DFT results

Crystal & Case & Theory & Remark & Energy of the initial state relative to the neutral dangling bond alone and HF in the gas [eV] \\
\hline
Ga dangling bond (two Sb and one O neighbours) near the interface of Al$_{2}$O$_{3}$ on Ga-terminated GaSb(001) & 0.2 Å into the GaSb from interface 1, the upper cation-terminated (001) face of GaSb against Al2O3, total charge 0, reaction: Ga• + HF → Ga-F + H & r2SCAN & one path at one site in one model; the released atom ends up bonded, not free; an end point may not be fully relaxed; the path dips below its start; the reactants have a lower arrangement; not checked against measurements & -0.17 \\